{"compound": "amorphous InGaZnO₄ quenched at 3 K/ps", "system": "In atom (neighbours O at 2.05, 2.07, 2.08, 2.20 and 2.29 Å; nearest metal Zn at 3.15 Å; 2.67 Å from the defect) at interstitial H (charge +1; as a hydroxyl; nearest metals In at 2.5 Å, In at 2.7 Å, In at 2.7 Å, Zn at 2.7 Å and Ga at 2.7 Å)", "method": "DFT (r2SCAN)", "remark": "not checked against measurements; a learned potential made the glass; without the cell's charged background, about 0.2 eV higher per unit of positive charge; with the core hole its sign may differ", "initial-state ΔBE(In 1s) vs. the In mean in the defect-free film [eV]": 0.46, "initial-state In 1s core-level binding energy shift relative to the same atom in the defect-free structure [eV]": 0.52}